Simulation summary

At the r²SCAN+rVV10 level, Cs2KAlBr6 (Fm-3m) shows a net moment of 0.0 μB/atom.
According to r²SCAN, Mg4HgIn (P4/mmm) has a net moment of 0.0 μB/atom.
According to r²SCAN, Ca2ScAsO6 (I4/m) has a net moment of 0.0 μB/atom.
At the r²SCAN level, Ca3Rh2Ge3 (Cmcm) shows a net moment of 0.0 μB/atom.
According to r²SCAN+rVV10, B2SO6 (C2) has a net moment of 0.0 μB/atom.
At the r²SCAN level, Ba2OI2 (P42/m) shows a net moment of 0.0 μB/atom.
According to r²SCAN, LiSr2MgRh (P21/m) has a net moment of 0.0 μB/atom.
At the r²SCAN+rVV10 level, monoclinic Pb3(PO4)2 (C2/c) shows a net moment of 0.0 μB/atom.
According to r²SCAN+rVV10, Li2MoO3(TeO3) (R3) has a net moment of 0.0 μB/atom.
At the r²SCAN level, RbLi2AsS4 (I-42m) shows a net moment of 0.0 μB/atom.
According to r²SCAN+rVV10, Ca6Zn3Ga5 (Pmm2) has a net moment of 0.0 μB/atom.
According to r²SCAN, ZnBe2N2 (I4/mmm) has a net moment of 0.0 μB/atom.
At the HSE06 level, CaSn2As2 (P-3m1) shows a net moment of 0.0 μB/atom.
According to r²SCAN+rVV10, SrGa2Al6 (P4/mmm) has a net moment of 0.0 μB/atom.
At the r²SCAN+D4 level, Hg2SO4 (Pmma) shows a net moment of 0.0 μB/atom.
According to PBEsol, LuCuSi (P63/mmc) has a net moment of 0.0 μB/atom.